First-principles data

LiIn3P2Te2 (P-4m2) | DFT (r2SCAN) | calculated band gap Eg 1.13 eV
ZrTiC2 (P-3m1) | vdW-DF-cx | calculated band gap Eg 0.00 eV
NbRuCoAl (F-43m) | GW (G₀W₀@PBE) | calculated band gap Eg 0.00 eV
Zn4Cd6SeSTe8 (P1), +1% biaxial strain in the (001) plane, other dimensions held | hybrid DFT (HSE06) | calculated band gap Eg 1.59 eV
Y2TiCu6 (P6/mmm) | DFT (PBEsol) | calculated band gap Eg 0.00 eV
CoNi2Ge (P4/mmm) | optB88-vdW+SOC | calculated band gap Eg 0.00 eV
Zr2NiRu intermetallic (Pmc2_1) | DFT (LDA) | calculated band gap Eg 0.00 eV
Y2AuPt3 (P4mm), on the lattice of Y2AuAg3 | hybrid DFT (HSE06) | calculated band gap Eg 0.00 eV